Relaxed structures from a DFT study of the reaction GeCl3* + H* → GeCl2* + HCl(g) (elimination from an adsorbed fragment; the group's Cl leaves with the other site's H) at the two atoms of one dimer (Si-GeCl3 and Si-H) on otherwise H-covered Si(001)-2×1

They can include metastable forms, forms that only their symmetry keeps from distorting, and reference structures, such as a clean host or a free molecule. Many lattices were held, and may come from another functional. Learned potentials proposed many of the starting structures, and made any amorphous part.

A slab (3 Cl, 1 Ge, 47 H and 112 Si atoms), relaxed in r2SCAN+rVV10 with the first 64 atoms held:
163
Lattice="15.3748 0 0 0 15.3748 0 0 0 25" pbc="T T F"
H 1.922 0.789 6
H 5.766 0.789 6
H 9.609 0.789 6
H 13.453 0.789 6
H 1.922 3.055 6
H 5.766 3.055 6
H 9.609 3.055 6
H 13.453 3.055 6
H 1.922 4.633 6
H 5.766 4.633 6
H 9.609 4.633 6
H 13.453 4.633 6
H 1.922 6.899 6
H 5.766 6.899 6
H 9.609 6.899 6
H 13.453 6.899 6
H 1.922 8.476 6
H 5.766 8.476 6
H 9.609 8.476 6
H 13.453 8.476 6
H 1.922 10.742 6
H 5.766 10.742 6
H 9.609 10.742 6
H 13.453 10.742 6
H 1.922 12.32 6
H 5.766 12.32 6
H 9.609 12.32 6
H 13.453 12.32 6
H 1.922 14.586 6
H 5.766 14.586 6
H 9.609 14.586 6
H 13.453 14.586 6
Si 1.922 1.922 6.968
Si 5.766 1.922 6.968
Si 9.609 1.922 6.968
Si 13.453 1.922 6.968
Si 1.922 5.766 6.968
Si 5.766 5.766 6.968
Si 9.609 5.766 6.968
Si 13.453 5.766 6.968
Si 1.922 9.609 6.968
Si 5.766 9.609 6.968
Si 9.609 9.609 6.968
Si 13.453 9.609 6.968
Si 1.922 13.453 6.968
Si 5.766 13.453 6.968
Si 9.609 13.453 6.968
Si 13.453 13.453 6.968
Si 0 1.922 8.327
Si 3.844 1.922 8.327
Si 7.687 1.922 8.327
Si 11.531 1.922 8.327
Si 0 5.766 8.327
Si 3.844 5.766 8.327
Si 7.687 5.766 8.327
Si 11.531 5.766 8.327
Si 0 9.609 8.327
Si 3.844 9.609 8.327
Si 7.687 9.609 8.327
Si 11.531 9.609 8.327
Si 0 13.453 8.327
Si 3.844 13.453 8.327
Si 7.687 13.453 8.327
Si 11.531 13.453 8.327
Si 3.878 0 9.682
Si 7.654 0 9.683
Si 11.567 0 9.68
Si 15.345 0 9.681
Si 3.874 3.843 9.681
Si 7.652 3.844 9.683
Si 11.565 3.843 9.68
Si 15.343 3.844 9.683
Si 3.875 7.687 9.683
Si 7.652 7.687 9.683
Si 11.563 7.687 9.682
Si 15.344 7.687 9.683
Si 3.874 11.531 9.681
Si 7.652 11.53 9.683
Si 11.565 11.531 9.68
Si 15.342 11.531 9.682
Si 9.612 0 10.949
Si 1.924 0 10.954
Si 1.922 3.845 10.956
Si 9.611 3.839 10.95
Si 1.922 7.687 10.959
Si 9.607 7.687 10.953
Si 1.921 11.53 10.956
Si 9.61 11.535 10.95
Si 5.766 0 11.124
Si 13.456 0 11.118
Si 5.761 3.842 11.123
Si 13.452 3.842 11.12
Si 5.763 7.687 11.126
Si 13.453 7.687 11.12
Si 5.761 11.532 11.123
Si 13.452 11.532 11.121
Si 1.925 1.922 12.268
Si 9.614 1.918 12.265
Si 1.924 5.765 12.273
Si 9.611 5.762 12.264
Si 1.924 9.61 12.273
Si 9.611 9.612 12.264
Si 1.924 13.453 12.268
Si 9.614 13.455 12.265
Si 5.764 1.922 12.526
Si 13.458 1.92 12.52
Si 5.747 5.763 12.525
Si 13.453 5.765 12.519
Si 5.747 9.611 12.526
Si 13.453 9.609 12.519
Si 5.764 13.453 12.525
Si 13.457 13.455 12.52
Si 7.786 5.731 13.744
Si 7.786 9.642 13.745
Si 0.112 1.921 13.759
Si 3.733 1.923 13.765
Si 7.801 1.918 13.755
Si 11.428 1.918 13.756
Si 0.105 5.762 13.758
Si 3.726 5.768 13.782
Si 11.422 5.76 13.76
Si 0.105 9.612 13.758
Si 3.726 9.606 13.782
Si 11.421 9.614 13.76
Si 0.112 13.453 13.759
Si 3.733 13.451 13.765
Si 7.801 13.456 13.754
Si 11.427 13.456 13.756
Si 8.421 7.686 14.88
Si 0.718 0 14.978
Si 3.126 0 14.98
Si 8.409 -0.001 14.978
Si 10.816 0 14.978
Si 0.714 3.842 14.979
Si 3.122 3.841 14.989
Si 8.419 3.828 14.985
Si 10.822 3.837 14.976
Si 0.699 7.687 14.971
Si 3.101 7.687 14.997
Si 10.827 7.687 14.983
Si 0.713 11.532 14.979
Si 3.121 11.534 14.989
Si 8.418 11.546 14.985
Si 10.821 11.538 14.976
H 0.182 0 16.371
H 3.658 0 16.374
H 7.873 -0.001 16.37
H 11.351 0 16.371
H 0.174 3.84 16.37
H 3.647 3.832 16.385
H 7.902 3.81 16.38
H 11.357 3.842 16.369
H 0.158 7.686 16.362
H 3.584 7.686 16.402
H 11.306 7.687 16.394
H 0.174 11.533 16.37
H 3.647 11.544 16.385
H 11.355 11.533 16.37
H 7.901 11.564 16.38
Ge 7.31 7.685 16.996
Cl 5.994 5.978 17.227
Cl 5.989 9.389 17.215
Cl 8.581 7.693 18.732

A slab (3 Cl, 1 Ge, 47 H and 112 Si atoms), relaxed in r2SCAN+rVV10 with the first 64 atoms held:
163
Lattice="15.3748 0 0 0 15.3748 0 0 0 25" pbc="T T F"
H 1.922 0.789 6
H 5.766 0.789 6
H 9.609 0.789 6
H 13.453 0.789 6
H 1.922 3.055 6
H 5.766 3.055 6
H 9.609 3.055 6
H 13.453 3.055 6
H 1.922 4.633 6
H 5.766 4.633 6
H 9.609 4.633 6
H 13.453 4.633 6
H 1.922 6.899 6
H 5.766 6.899 6
H 9.609 6.899 6
H 13.453 6.899 6
H 1.922 8.476 6
H 5.766 8.476 6
H 9.609 8.476 6
H 13.453 8.476 6
H 1.922 10.742 6
H 5.766 10.742 6
H 9.609 10.742 6
H 13.453 10.742 6
H 1.922 12.32 6
H 5.766 12.32 6
H 9.609 12.32 6
H 13.453 12.32 6
H 1.922 14.586 6
H 5.766 14.586 6
H 9.609 14.586 6
H 13.453 14.586 6
Si 1.922 1.922 6.968
Si 5.766 1.922 6.968
Si 9.609 1.922 6.968
Si 13.453 1.922 6.968
Si 1.922 5.766 6.968
Si 5.766 5.766 6.968
Si 9.609 5.766 6.968
Si 13.453 5.766 6.968
Si 1.922 9.609 6.968
Si 5.766 9.609 6.968
Si 9.609 9.609 6.968
Si 13.453 9.609 6.968
Si 1.922 13.453 6.968
Si 5.766 13.453 6.968
Si 9.609 13.453 6.968
Si 13.453 13.453 6.968
Si 0 1.922 8.327
Si 3.844 1.922 8.327
Si 7.687 1.922 8.327
Si 11.531 1.922 8.327
Si 0 5.766 8.327
Si 3.844 5.766 8.327
Si 7.687 5.766 8.327
Si 11.531 5.766 8.327
Si 0 9.609 8.327
Si 3.844 9.609 8.327
Si 7.687 9.609 8.327
Si 11.531 9.609 8.327
Si 0 13.453 8.327
Si 3.844 13.453 8.327
Si 7.687 13.453 8.327
Si 11.531 13.453 8.327
Si 3.877 0 9.682
Si 7.655 0 9.683
Si 11.566 0 9.681
Si 15.344 0 9.682
Si 3.877 3.844 9.682
Si 7.653 3.844 9.683
Si 11.569 3.843 9.679
Si 15.346 3.844 9.682
Si 3.876 7.687 9.684
Si 7.653 7.687 9.683
Si 11.564 7.688 9.683
Si 15.344 7.687 9.682
Si 3.875 11.531 9.682
Si 7.651 11.531 9.682
Si 11.561 11.53 9.682
Si 15.341 11.533 9.679
Si 9.613 3.835 10.946
Si 1.923 0.003 10.955
Si 1.926 3.848 10.958
Si 1.922 7.687 10.957
Si 9.607 7.685 10.956
Si 1.92 11.536 10.951
Si 9.604 11.531 10.954
Si 9.613 15.372 10.952
Si 5.766 0.001 11.123
Si 13.455 0 11.122
Si 5.764 3.843 11.125
Si 13.457 3.84 11.119
Si 5.766 7.685 11.126
Si 13.454 7.687 11.121
Si 5.764 11.533 11.123
Si 13.452 11.537 11.117
Si 1.926 1.925 12.27
Si 9.616 1.918 12.267
Si 1.931 5.768 12.277
Si 9.625 5.754 12.259
Si 1.916 9.615 12.262
Si 9.603 9.608 12.272
Si 1.923 13.456 12.268
Si 9.612 13.452 12.268
Si 5.766 1.923 12.527
Si 13.457 1.921 12.522
Si 5.755 5.765 12.53
Si 13.461 5.761 12.516
Si 5.75 9.608 12.524
Si 13.454 9.617 12.511
Si 5.764 13.454 12.525
Si 13.455 13.454 12.523
Si 7.803 5.722 13.737
Si 0.113 1.924 13.761
Si 3.735 1.927 13.767
Si 7.803 1.917 13.756
Si 11.428 1.92 13.76
Si 0.11 5.765 13.758
Si 3.733 5.776 13.789
Si 11.435 5.75 13.757
Si 0.102 9.618 13.753
Si 3.72 9.614 13.762
Si 7.779 9.634 13.768
Si 11.426 9.623 13.75
Si 0.111 13.456 13.761
Si 3.733 13.456 13.764
Si 7.799 13.454 13.757
Si 11.424 13.454 13.761
Si 8.458 7.672 14.876
Si 0.718 0.003 14.979
Si 3.126 0.003 14.981
Si 10.816 0 14.979
Si 0.717 3.846 14.981
Si 3.125 3.845 14.993
Si 8.42 3.823 14.991
Si 10.825 3.836 14.987
Si 0.697 7.695 14.967
Si 3.097 7.705 14.988
Si 10.858 7.69 14.96
Si 0.715 11.534 14.978
Si 3.122 11.535 14.981
Si 8.408 11.545 14.994
Si 10.816 11.535 14.984
Si 8.409 15.373 14.979
H 0.183 0.002 16.372
H 3.659 0.001 16.375
H 7.871 -0.001 16.371
H 11.351 -0.001 16.372
H 0.176 3.844 16.372
H 3.652 3.836 16.388
H 7.874 3.817 16.375
H 11.366 3.837 16.376
H 0.163 7.697 16.36
H 11.34 7.703 16.37
H 3.578 7.751 16.394
H 0.177 11.531 16.37
H 3.658 11.529 16.373
H 11.352 11.529 16.376
H 7.873 11.56 16.383
Ge 7.679 7.356 17.105
Cl 5.876 6.155 17.164
Cl 7.236 9.135 18.235
Cl 9.112 6.233 18.27

A slab (3 Cl, 1 Ge, 47 H and 112 Si atoms), relaxed in r2SCAN+rVV10 with the first 64 atoms held:
163
Lattice="15.3748 0 0 0 15.3748 0 0 0 25" pbc="T T F"
H 1.922 0.789 6
H 5.766 0.789 6
H 9.609 0.789 6
H 13.453 0.789 6
H 1.922 3.055 6
H 5.766 3.055 6
H 9.609 3.055 6
H 13.453 3.055 6
H 1.922 4.633 6
H 5.766 4.633 6
H 9.609 4.633 6
H 13.453 4.633 6
H 1.922 6.899 6
H 5.766 6.899 6
H 9.609 6.899 6
H 13.453 6.899 6
H 1.922 8.476 6
H 5.766 8.476 6
H 9.609 8.476 6
H 13.453 8.476 6
H 1.922 10.742 6
H 5.766 10.742 6
H 9.609 10.742 6
H 13.453 10.742 6
H 1.922 12.32 6
H 5.766 12.32 6
H 9.609 12.32 6
H 13.453 12.32 6
H 1.922 14.586 6
H 5.766 14.586 6
H 9.609 14.586 6
H 13.453 14.586 6
Si 1.922 1.922 6.968
Si 5.766 1.922 6.968
Si 9.609 1.922 6.968
Si 13.453 1.922 6.968
Si 1.922 5.766 6.968
Si 5.766 5.766 6.968
Si 9.609 5.766 6.968
Si 13.453 5.766 6.968
Si 1.922 9.609 6.968
Si 5.766 9.609 6.968
Si 9.609 9.609 6.968
Si 13.453 9.609 6.968
Si 1.922 13.453 6.968
Si 5.766 13.453 6.968
Si 9.609 13.453 6.968
Si 13.453 13.453 6.968
Si 0 1.922 8.327
Si 3.844 1.922 8.327
Si 7.687 1.922 8.327
Si 11.531 1.922 8.327
Si 0 5.766 8.327
Si 3.844 5.766 8.327
Si 7.687 5.766 8.327
Si 11.531 5.766 8.327
Si 0 9.609 8.327
Si 3.844 9.609 8.327
Si 7.687 9.609 8.327
Si 11.531 9.609 8.327
Si 0 13.453 8.327
Si 3.844 13.453 8.327
Si 7.687 13.453 8.327
Si 11.531 13.453 8.327
Si 3.878 0 9.683
Si 7.656 0 9.682
Si 11.569 0 9.679
Si 15.346 0 9.68
Si 3.872 3.845 9.683
Si 7.649 3.843 9.679
Si 11.566 3.845 9.683
Si 15.339 3.845 9.684
Si 3.874 7.687 9.684
Si 7.657 7.688 9.683
Si 11.572 7.687 9.681
Si 15.344 7.687 9.683
Si 3.875 11.531 9.682
Si 7.652 11.531 9.68
Si 11.567 11.53 9.682
Si 15.34 11.53 9.683
Si 9.615 -0.001 10.947
Si 9.603 3.834 10.945
Si 9.606 11.537 10.948
Si 1.924 0.002 10.954
Si 1.919 3.847 10.957
Si 1.922 7.686 10.96
Si 9.614 7.685 10.952
Si 1.922 11.532 10.953
Si 5.768 0 11.124
Si 13.459 0.002 11.117
Si 5.764 3.841 11.123
Si 13.451 3.849 11.128
Si 5.768 7.687 11.122
Si 13.458 7.685 11.126
Si 5.766 11.535 11.123
Si 13.452 11.527 11.126
Si 1.924 1.924 12.268
Si 9.619 1.917 12.261
Si 1.913 5.765 12.278
Si 9.651 5.76 12.26
Si 1.923 9.613 12.268
Si 9.655 9.609 12.261
Si 1.927 13.454 12.267
Si 9.621 13.455 12.263
Si 5.766 1.921 12.527
Si 13.46 1.921 12.518
Si 5.751 5.768 12.526
Si 13.441 5.769 12.534
Si 5.755 9.608 12.524
Si 13.445 9.605 12.527
Si 5.769 13.453 12.528
Si 13.461 13.456 12.515
Si 7.801 5.709 13.737
Si 7.805 9.662 13.738
Si 0.113 1.926 13.762
Si 3.734 1.924 13.764
Si 7.807 1.915 13.75
Si 11.432 1.926 13.752
Si 0.096 5.767 13.773
Si 3.725 5.765 13.776
Si 11.417 5.825 13.79
Si 11.426 9.548 13.793
Si 0.106 9.612 13.755
Si 3.729 9.611 13.773
Si 0.114 13.455 13.758
Si 3.736 13.454 13.764
Si 7.81 13.457 13.753
Si 11.435 13.454 13.753
Si 8.679 7.684 14.697
Si 0.718 0.002 14.977
Si 3.125 0.001 14.98
Si 8.418 0 14.976
Si 10.826 0.003 14.971
Si 0.709 3.846 14.99
Si 3.118 3.84 14.988
Si 8.454 3.817 14.977
Si 10.854 3.857 14.968
Si 0.699 7.694 14.979
Si 3.097 7.69 14.98
Si 0.714 11.532 14.976
Si 3.122 11.536 14.984
Si 10.861 11.517 14.962
Si 8.459 11.554 14.98
Si 11.012 7.689 15.228
H 3.66 0.001 16.373
H 11.358 0.001 16.365
H 0.18 3.833 16.384
H 3.653 3.83 16.381
H 7.91 3.822 16.363
H 11.351 3.821 16.371
H 0.19 7.713 16.378
H 3.592 7.695 16.383
H 0.179 11.534 16.369
H 3.652 11.542 16.379
H 7.919 11.546 16.368
H 11.371 11.538 16.364
H 0.184 15.373 16.37
H 7.88 15.373 16.368
Ge 7.174 7.69 16.614
H 12.255 6.818 16.844
Cl 5.968 6.002 17.2
Cl 5.976 9.376 17.224
Cl 13.153 6.096 17.529

A slab (2 Cl, 1 Ge, 46 H and 112 Si atoms), relaxed in r2SCAN+rVV10 with the first 64 atoms held:
161
Lattice="15.3748 0 0 0 15.3748 0 0 0 25" pbc="T T F"
H 1.922 0.789 6
H 5.766 0.789 6
H 9.609 0.789 6
H 13.453 0.789 6
H 1.922 3.055 6
H 5.766 3.055 6
H 9.609 3.055 6
H 13.453 3.055 6
H 1.922 4.633 6
H 5.766 4.633 6
H 9.609 4.633 6
H 13.453 4.633 6
H 1.922 6.899 6
H 5.766 6.899 6
H 9.609 6.899 6
H 13.453 6.899 6
H 1.922 8.476 6
H 5.766 8.476 6
H 9.609 8.476 6
H 13.453 8.476 6
H 1.922 10.742 6
H 5.766 10.742 6
H 9.609 10.742 6
H 13.453 10.742 6
H 1.922 12.32 6
H 5.766 12.32 6
H 9.609 12.32 6
H 13.453 12.32 6
H 1.922 14.586 6
H 5.766 14.586 6
H 9.609 14.586 6
H 13.453 14.586 6
Si 1.922 1.922 6.968
Si 5.766 1.922 6.968
Si 9.609 1.922 6.968
Si 13.453 1.922 6.968
Si 1.922 5.766 6.968
Si 5.766 5.766 6.968
Si 9.609 5.766 6.968
Si 13.453 5.766 6.968
Si 1.922 9.609 6.968
Si 5.766 9.609 6.968
Si 9.609 9.609 6.968
Si 13.453 9.609 6.968
Si 1.922 13.453 6.968
Si 5.766 13.453 6.968
Si 9.609 13.453 6.968
Si 13.453 13.453 6.968
Si 0 1.922 8.327
Si 3.844 1.922 8.327
Si 7.687 1.922 8.327
Si 11.531 1.922 8.327
Si 0 5.766 8.327
Si 3.844 5.766 8.327
Si 7.687 5.766 8.327
Si 11.531 5.766 8.327
Si 0 9.609 8.327
Si 3.844 9.609 8.327
Si 7.687 9.609 8.327
Si 11.531 9.609 8.327
Si 0 13.453 8.327
Si 3.844 13.453 8.327
Si 7.687 13.453 8.327
Si 11.531 13.453 8.327
Si 3.879 0 9.683
Si 7.656 0 9.683
Si 11.568 0 9.679
Si 15.346 0 9.679
Si 3.875 3.844 9.683
Si 7.65 3.843 9.681
Si 11.565 3.844 9.681
Si 15.338 3.845 9.683
Si 3.876 7.687 9.685
Si 7.657 7.687 9.684
Si 11.569 7.687 9.681
Si 15.343 7.687 9.682
Si 3.875 11.53 9.684
Si 7.65 11.531 9.681
Si 11.565 11.53 9.681
Si 15.338 11.53 9.683
Si 9.615 0 10.949
Si 9.605 3.836 10.947
Si 9.604 11.538 10.947
Si 1.925 -0.001 10.953
Si 1.92 3.845 10.954
Si 1.922 7.687 10.957
Si 9.613 7.687 10.953
Si 1.92 11.53 10.953
Si 5.769 0 11.126
Si 13.459 -0.001 11.115
Si 5.765 3.843 11.126
Si 13.448 3.848 11.126
Si 5.769 7.687 11.126
Si 13.456 7.687 11.123
Si 5.765 11.532 11.127
Si 13.448 11.526 11.125
Si 1.925 1.922 12.266
Si 9.62 1.919 12.263
Si 1.921 5.764 12.271
Si 9.654 5.762 12.261
Si 1.919 9.61 12.27
Si 9.653 9.612 12.262
Si 1.925 13.452 12.267
Si 9.62 13.455 12.263
Si 5.769 1.923 12.53
Si 13.458 1.919 12.513
Si 5.757 5.769 12.532
Si 13.432 5.77 12.528
Si 5.756 9.604 12.532
Si 13.432 9.604 12.526
Si 5.769 13.451 12.53
Si 13.458 13.455 12.513
Si 7.81 5.717 13.745
Si 0.095 5.762 13.75
Si 0.094 9.611 13.749
Si 7.808 9.656 13.747
Si 0.111 1.92 13.756
Si 3.733 1.922 13.763
Si 7.81 1.918 13.756
Si 11.434 1.925 13.753
Si 3.726 5.766 13.778
Si 11.417 5.845 13.799
Si 11.416 9.53 13.798
Si 3.724 9.608 13.776
Si 11.435 13.449 13.753
Si 0.111 13.452 13.756
Si 3.734 13.451 13.764
Si 7.81 13.455 13.755
Si 8.727 7.685 14.693
Si 0.716 -0.001 14.975
Si 3.124 -0.001 14.979
Si 8.42 -0.001 14.977
Si 10.828 0 14.97
Si 0.709 3.844 14.973
Si 3.116 3.839 14.985
Si 8.463 3.822 14.981
Si 10.865 3.864 14.959
Si 0.687 7.687 14.964
Si 3.085 7.688 14.983
Si 0.709 11.528 14.973
Si 3.116 11.533 14.985
Si 10.865 11.51 14.96
Si 8.462 11.552 14.982
Si 11.043 7.688 15.284
H 0.181 -0.001 16.368
H 3.657 -0.001 16.373
H 11.36 0.001 16.364
H 0.172 3.841 16.366
H 3.641 3.83 16.382
H 7.926 3.825 16.37
H 11.375 3.838 16.362
H 0.158 7.687 16.359
H 3.566 7.692 16.39
H 0.172 11.531 16.366
H 3.642 11.541 16.382
H 11.376 11.533 16.362
H 7.923 11.55 16.37
H 7.884 15.373 16.37
Ge 7.17 7.687 16.574
Cl 5.931 5.999 17.119
Cl 5.95 9.372 17.165

A slab (2 Cl, 1 Ge, 46 H and 112 Si atoms), relaxed in r2SCAN+rVV10 with the first 64 atoms held:
161
Lattice="15.3748 0 0 0 15.3748 0 0 0 25" pbc="T T F"
H 1.922 0.789 6
H 5.766 0.789 6
H 9.609 0.789 6
H 13.453 0.789 6
H 1.922 3.055 6
H 5.766 3.055 6
H 9.609 3.055 6
H 13.453 3.055 6
H 1.922 4.633 6
H 5.766 4.633 6
H 9.609 4.633 6
H 13.453 4.633 6
H 1.922 6.899 6
H 5.766 6.899 6
H 9.609 6.899 6
H 13.453 6.899 6
H 1.922 8.476 6
H 5.766 8.476 6
H 9.609 8.476 6
H 13.453 8.476 6
H 1.922 10.742 6
H 5.766 10.742 6
H 9.609 10.742 6
H 13.453 10.742 6
H 1.922 12.32 6
H 5.766 12.32 6
H 9.609 12.32 6
H 13.453 12.32 6
H 1.922 14.586 6
H 5.766 14.586 6
H 9.609 14.586 6
H 13.453 14.586 6
Si 1.922 1.922 6.968
Si 5.766 1.922 6.968
Si 9.609 1.922 6.968
Si 13.453 1.922 6.968
Si 1.922 5.766 6.968
Si 5.766 5.766 6.968
Si 9.609 5.766 6.968
Si 13.453 5.766 6.968
Si 1.922 9.609 6.968
Si 5.766 9.609 6.968
Si 9.609 9.609 6.968
Si 13.453 9.609 6.968
Si 1.922 13.453 6.968
Si 5.766 13.453 6.968
Si 9.609 13.453 6.968
Si 13.453 13.453 6.968
Si 0 1.922 8.327
Si 3.844 1.922 8.327
Si 7.687 1.922 8.327
Si 11.531 1.922 8.327
Si 0 5.766 8.327
Si 3.844 5.766 8.327
Si 7.687 5.766 8.327
Si 11.531 5.766 8.327
Si 0 9.609 8.327
Si 3.844 9.609 8.327
Si 7.687 9.609 8.327
Si 11.531 9.609 8.327
Si 0 13.453 8.327
Si 3.844 13.453 8.327
Si 7.687 13.453 8.327
Si 11.531 13.453 8.327
Si 3.875 0 9.681
Si 7.655 0 9.682
Si 11.566 0.001 9.68
Si 15.341 0 9.683
Si 3.877 3.844 9.681
Si 7.655 3.844 9.681
Si 11.568 3.843 9.679
Si 15.345 3.843 9.68
Si 3.877 7.688 9.683
Si 7.653 7.688 9.684
Si 11.558 7.689 9.686
Si 15.34 7.688 9.682
Si 3.878 11.53 9.683
Si 7.656 11.53 9.684
Si 11.564 11.529 9.683
Si 15.344 11.532 9.681
Si 9.613 0.001 10.95
Si 9.613 3.841 10.946
Si 1.921 -0.001 10.954
Si 1.923 3.843 10.954
Si 1.921 7.688 10.953
Si 9.604 7.691 10.963
Si 1.923 11.531 10.953
Si 9.611 11.527 10.957
Si 5.763 0.001 11.119
Si 13.452 -0.001 11.124
Si 5.765 3.844 11.12
Si 13.457 3.839 11.117
Si 5.765 7.689 11.127
Si 13.449 7.689 11.122
Si 5.767 11.529 11.124
Si 13.455 11.535 11.12
Si 1.922 1.921 12.266
Si 9.61 1.923 12.264
Si 1.922 5.766 12.267
Si 9.599 5.76 12.262
Si 1.919 9.609 12.268
Si 9.587 9.61 12.288
Si 1.922 13.452 12.268
Si 9.615 13.455 12.26
Si 5.763 1.922 12.52
Si 13.453 1.922 12.524
Si 5.763 5.763 12.522
Si 13.463 5.762 12.514
Si 5.764 9.611 12.533
Si 13.456 9.614 12.521
Si 5.763 13.455 12.518
Si 13.451 13.453 12.527
Si 11.429 5.739 13.742
Si 7.799 13.46 13.74
Si 0.111 1.921 13.76
Si 3.733 1.921 13.76
Si 7.796 1.922 13.754
Si 11.419 1.923 13.76
Si 0.112 5.764 13.762
Si 3.733 5.766 13.76
Si 7.793 5.77 13.759
Si 0.109 9.61 13.763
Si 3.729 9.61 13.762
Si 7.78 9.62 13.799
Si 11.425 9.64 13.761
Si 0.11 13.452 13.761
Si 3.734 13.452 13.761
Si 11.418 13.451 13.764
Si 10.731 7.682 14.854
Si 0.718 -0.001 14.979
Si 3.126 -0.001 14.978
Si 8.402 0 14.97
Si 10.81 0.001 14.978
Si 0.719 3.842 14.979
Si 3.126 3.843 14.978
Si 8.396 3.843 14.973
Si 10.803 3.84 14.985
Si 0.715 7.687 14.98
Si 3.124 7.688 14.98
Si 8.347 7.681 15.018
Si 0.718 11.532 14.981
Si 3.125 11.531 14.981
Si 10.794 11.543 15.003
Si 8.386 11.561 14.993
H 0.184 0 16.372
H 3.66 0 16.372
H 11.341 0.005 16.372
H 0.183 3.843 16.372
H 3.662 3.844 16.371
H 7.862 3.828 16.368
H 11.342 3.852 16.376
H 0.179 7.685 16.373
H 3.66 7.688 16.373
H 0.181 11.532 16.373
H 3.662 11.531 16.374
H 11.341 11.537 16.39
H 7.83 11.636 16.369
H 7.862 15.368 16.361
Cl 11.285 7.642 16.936
Ge 8.563 7.271 17.492
Cl 8.268 9.343 18.186

A slab (2 Cl, 1 Ge, 46 H and 112 Si atoms), relaxed in r2SCAN+rVV10 with the first 64 atoms held:
161
Lattice="15.3748 0 0 0 15.3748 0 0 0 25" pbc="T T F"
H 1.922 0.789 6
H 5.766 0.789 6
H 9.609 0.789 6
H 13.453 0.789 6
H 1.922 3.055 6
H 5.766 3.055 6
H 9.609 3.055 6
H 13.453 3.055 6
H 1.922 4.633 6
H 5.766 4.633 6
H 9.609 4.633 6
H 13.453 4.633 6
H 1.922 6.899 6
H 5.766 6.899 6
H 9.609 6.899 6
H 13.453 6.899 6
H 1.922 8.476 6
H 5.766 8.476 6
H 9.609 8.476 6
H 13.453 8.476 6
H 1.922 10.742 6
H 5.766 10.742 6
H 9.609 10.742 6
H 13.453 10.742 6
H 1.922 12.32 6
H 5.766 12.32 6
H 9.609 12.32 6
H 13.453 12.32 6
H 1.922 14.586 6
H 5.766 14.586 6
H 9.609 14.586 6
H 13.453 14.586 6
Si 1.922 1.922 6.968
Si 5.766 1.922 6.968
Si 9.609 1.922 6.968
Si 13.453 1.922 6.968
Si 1.922 5.766 6.968
Si 5.766 5.766 6.968
Si 9.609 5.766 6.968
Si 13.453 5.766 6.968
Si 1.922 9.609 6.968
Si 5.766 9.609 6.968
Si 9.609 9.609 6.968
Si 13.453 9.609 6.968
Si 1.922 13.453 6.968
Si 5.766 13.453 6.968
Si 9.609 13.453 6.968
Si 13.453 13.453 6.968
Si 0 1.922 8.327
Si 3.844 1.922 8.327
Si 7.687 1.922 8.327
Si 11.531 1.922 8.327
Si 0 5.766 8.327
Si 3.844 5.766 8.327
Si 7.687 5.766 8.327
Si 11.531 5.766 8.327
Si 0 9.609 8.327
Si 3.844 9.609 8.327
Si 7.687 9.609 8.327
Si 11.531 9.609 8.327
Si 0 13.453 8.327
Si 3.844 13.453 8.327
Si 7.687 13.453 8.327
Si 11.531 13.453 8.327
Si 3.876 0 9.682
Si 7.653 0 9.681
Si 11.565 0 9.681
Si 15.342 0 9.682
Si 3.874 3.843 9.679
Si 7.653 3.844 9.68
Si 11.565 3.843 9.68
Si 15.344 3.843 9.68
Si 3.879 7.687 9.685
Si 7.66 7.687 9.69
Si 11.558 7.687 9.69
Si 15.339 7.687 9.685
Si 3.875 11.532 9.679
Si 7.654 11.531 9.68
Si 11.566 11.531 9.68
Si 15.345 11.532 9.679
Si 9.609 0 10.949
Si 9.609 3.84 10.949
Si 9.61 11.533 10.949
Si 1.922 -0.001 10.954
Si 1.922 3.843 10.953
Si 1.922 7.687 10.954
Si 9.609 7.686 10.979
Si 1.922 11.532 10.953
Si 5.764 -0.001 11.121
Si 13.454 0 11.121
Si 5.763 3.838 11.116
Si 13.456 3.839 11.117
Si 5.769 7.687 11.129
Si 13.449 7.687 11.129
Si 5.763 11.536 11.116
Si 13.457 11.536 11.116
Si 1.922 1.921 12.267
Si 9.609 1.92 12.261
Si 1.922 5.765 12.267
Si 9.609 5.752 12.283
Si 1.922 9.609 12.266
Si 9.61 9.621 12.283
Si 1.922 13.452 12.268
Si 9.61 13.454 12.26
Si 5.764 1.92 12.521
Si 13.454 1.92 12.522
Si 5.756 5.754 12.52
Si 13.462 5.754 12.521
Si 5.755 9.62 12.52
Si 13.464 9.62 12.519
Si 5.764 13.453 12.522
Si 13.454 13.454 12.521
Si 0.11 1.921 13.76
Si 3.733 1.921 13.76
Si 7.798 1.916 13.753
Si 11.419 1.917 13.753
Si 7.781 5.712 13.763
Si 11.436 5.712 13.764
Si 0.113 5.763 13.763
Si 3.73 5.763 13.763
Si 0.114 9.611 13.762
Si 3.73 9.611 13.763
Si 7.781 9.663 13.763
Si 11.438 9.662 13.762
Si 0.11 13.452 13.76
Si 3.734 13.452 13.761
Si 7.8 13.457 13.753
Si 11.42 13.457 13.753
Si 8.385 7.688 14.864
Si 10.835 7.689 14.866
Si 0.718 -0.001 14.978
Si 3.126 -0.001 14.978
Si 8.406 -0.001 14.972
Si 10.813 0 14.973
Si 0.719 3.84 14.98
Si 3.126 3.841 14.981
Si 8.404 3.813 15.007
Si 10.812 3.812 15.007
Si 0.718 7.687 14.979
Si 3.126 7.687 14.98
Si 0.718 11.533 14.981
Si 3.125 11.532 14.982
Si 8.406 11.561 15.007
Si 10.815 11.561 15.007
H 0.183 -0.001 16.372
H 3.66 0 16.372
H 11.35 0.001 16.365
H 0.183 3.841 16.373
H 3.663 3.842 16.373
H 7.844 3.796 16.387
H 11.371 3.796 16.387
H 0.183 7.687 16.372
H 3.661 7.687 16.373
H 0.181 11.532 16.373
H 3.662 11.532 16.374
H 7.844 11.577 16.386
H 11.375 11.576 16.387
H 7.868 15.373 16.364
Ge 9.609 7.694 16.911
Cl 9.613 5.938 18.185
Cl 9.606 9.451 18.181
